Q: What does PBEsol give for CuScSi (P6_3/mmc)?
A: The formation energy is -0.68 eV per atom.

Task: estimate the RPA@r2SCAN result for GeNiSi (P4/nmm) (1/1 superlattice).
Answer: formation energy -0.14 eV per atom